{"compound": "LaLuTa2O8", "space_group": "P2", "method": "MACE-MPA-0 (machine-learned potential)", "volume [Å³/atom]": 13.3}